Nb<sub>2</sub>S<sub>3</sub>Se in P-3m1
functional: PET-OMAD-S (machine-learned potential)
remark: doubtful: it includes the strain energy of another functional's geometry
E<sub>f</sub>: -1.06 eV/atom

Sr<sub>11</sub>Co<sub>2</sub>Si<sub>10</sub> in C2/m
functional: GGA-PBE
E<sub>f</sub>: -0.34 eV/atom

KNaH2O2 in Pm
functional: GGA-PBEsol
E<sub>f</sub>: -1.33 eV/atom

Ni<sub>2</sub>Ag<sub>3</sub>Cu<sub>2</sub>Ga in Pmmm
functional: SCAN
remark: doubtful: it includes the strain energy of another functional's geometry
E<sub>f</sub>: 0.08 eV/atom

IrRu<sub>7</sub>Ge<sub>2</sub>Si<sub>6</sub> in Pm
functional: GGA-PBE
E<sub>f</sub>: -0.49 eV/atom

Sr<sub>2</sub>ZrSnO<sub>6</sub> in P4/mmm
functional: GGA-PBE
E<sub>f</sub>: -2.74 eV/atom

MgCuO2 in R-3m, No. 166
functional: PBE+D3(BJ)
remark: doubtful: it includes the strain energy of another functional's geometry
E<sub>f</sub>: -1.52 eV/atom

AgScO<sub>2</sub> in R3m
functional: GGA-PBE
E<sub>f</sub>: -2.18 eV/atom

TaHfC in P3m1
functional: revTPSS
E<sub>f</sub>: -0.69 eV/atom

Ru<sub>2</sub>PtNi in C2/m
functional: GGA-PBE
E<sub>f</sub>: 0.09 eV/atom

Al<sub>2</sub>NP in P3m1
functional: rVV10
E<sub>f</sub>: -0.76 eV/atom

BaCaHf<sub>2</sub>O<sub>6</sub> in Amm2
functional: GGA-PBEsol
remark: doubtful: two programs disagree under PBEsol
E<sub>f</sub>: -3.36 eV/atom

SnSi<sub>2</sub> in P3m1
functional: DFT-LDA
E<sub>f</sub>: 0.15 eV/atom

NiAg in P-6m2
functional: DFT-LDA
E<sub>f</sub>: 0.30 eV/atom

BiFeAl2O6 in R3
functional: GGA-PBEsol
remark: not the ground state
E<sub>f</sub>: -2.05 eV/atom

ScMoMnCo in P4mm
functional: DFT-LDA
remark: doubtful: it includes the strain energy of another functional's geometry
E<sub>f</sub>: -0.04 eV/atom